{"compound": "(11-20) CaPuO4 surface", "space_group": "#166", "system": "t_film = 3.8 Å", "method": "PBEsol+U+SOC", "largest on-site spin moment [Bohr magnetons]": 1.966, "magnitude of the largest atomic orbital magnetic moment [Bohr magnetons]": 1.658}
{"compound": "SbVS4", "space_group": "#12", "system": "free-standing 2D crystal, 1-layer-thick film", "method": "HSE03", "largest on-site spin moment [Bohr magnetons]": 1.763}